DFT results

[r2SCAN] alpha-cristobalite SiO2 in P4_12_12, #92: magnetic moment = 0.0 μB/atom
[r²SCAN+U] Ni2W2O9 in Cmc2_1, #36: magnetic moment = 0.0 μB/atom
[r²SCAN+rVV10] TcClF3 in P-42_1m, #113: magnetic moment = 0.0 μB/atom
[r2SCAN] DyPtAu in P-62m, #189 (remark: 4f moments left out): magnetic moment = 0.0 μB/atom
[r2SCAN] LaMg2GaO5 in P1, #1: magnetic moment = 0.0 μB/atom
[r²SCAN+rVV10] CoGaTaS5 in P1, #1: magnetic moment = 0.0 μB/atom
[r2SCAN] Li2Lu3HfTa2O11N in P1, #1: magnetic moment = 0.0 μB/atom
[r2SCAN] SrC2 in C2/m, #12: magnetic moment = 0.0 μB/atom
[r²SCAN+rVV10] CdZnSn2Sb4 in P-42c, #112: magnetic moment = 0.0 μB/atom
[r2SCAN] LiBa4YIr2O12 in R-3m: magnetic moment = 0.0 μB/atom
[r2SCAN] BaCdO2 in I-42d, #122: magnetic moment = 0.0 μB/atom
[r²SCAN+rVV10] SrHf2CoP4 in P2_1/m, #11 (remark: the magnetic order is undecided): magnetic moment = 0.1 μB/atom